Calculated properties

compound & case & method & remark & result \\
\hline
amorphous Si3N4 with 4.3 NH2 and 4.3 NH per nm² & reaction N-H* + Mo(NMe2)4 → N-Mo(NMe2)3* + HNMe2 (Mo(NMe2)4 = tetrakis(dimethylamido)molybdenum) at a full inhibitor layer of acetic acid (bound by AcOH + NH2* → C2H3O2* + NH3; 4.3 per nm²), 1.16 nm² cell, gas at 10 Pa & transition-state theory on optB88-vdW//r²SCAN+rVV10 & not checked against measurements; its edge-sharing tetrahedra may be unusually reactive; one patch of a glass that a learned potential made; the slab has a lower form; with estimated vibrations & Arrhenius activation energy of the reaction from the adsorbed state at 250 °C 1.89 eV; log10(k/s⁻¹) from the adsorbed state at 250 °C -6.2; log10 of the reactive sticking coefficient at 250 °C -16.9 \\
amorphous SiO2 with 4.1 OH per nm², carrying the product of O-H* + Mo(C6H6)2 → O-Mo(C6H6)(C6H6·H)* & reaction Mo(C6H6)(C6H6·H)* + H2 → MoH(C6H6)(C6H6·H)* + H* (with that H on an atom that held the fragment, and then MoC12H14 leaves to the gas), surface cell area 1.45 nm², p = 10 Pa & transition-state theory on rev-vdW-DF2//r²SCAN+rVV10 & not checked against measurements; a lower path may exist; one patch of a glass that a learned potential made; the precursor's own reaction is doubtful; the slab has a lower form; with estimated vibrations & Arrhenius activation energy of the reaction from the adsorbed state at 250 °C 0.69 eV; log10(k/s⁻¹) from the adsorbed state at 250 °C 5.1; log10 of the rate constant of the reverse reaction in s⁻¹ at 250 °C 7.3; log10 of the reactive sticking coefficient at 250 °C -8.3 \\
clean Ru(0001) surface & reaction TaCl5 → TaCl4* + Cl* at a full inhibitor layer of aniline (bound by aniline → C6H6N* + ½ H2; 1.9 per nm²), less one molecule per cell,, surface cell area 1.57 nm², p = 10 Pa & transition-state theory on optB88-vdW//r²SCAN+rVV10 & not checked against measurements; with estimated vibrations & Arrhenius activation energy of the reaction from the adsorbed state at 400 °C 0.39 eV; log10(k/s⁻¹) from the adsorbed state at 400 °C 10.3; log10 of the rate constant of the reverse reaction in s⁻¹ at 400 °C 6.5; log10 of the forward rate per site in s⁻¹ at 400 °C, ignoring the reverse reaction 4.0 \\
a-HfO2 with an OH site density of 6.7 sites/nm² & reaction toluidine → toluidine* (which only swaps a proton with the surface; toluidine = p-toluidine), surface cell area 1.19 nm², p = 10 Pa & transition-state theory on r²SCAN+rVV10 & this method missed its lab check on sticking probabilities; one patch of a glass that a learned potential made; the step only swaps a proton, and leaves the molecule whole & Arrhenius activation energy of the reaction from the adsorbed state at 250 °C 1.15 eV; log10 of the first-order pre-exponential factor for reaction of the adsorbed species in s⁻¹ at 250 °C 13.1; log10(k/s⁻¹) from the adsorbed state at 250 °C 2.0; log10 of the forward rate per site in s⁻¹ at 250 °C, ignoring the reverse reaction 1.2 \\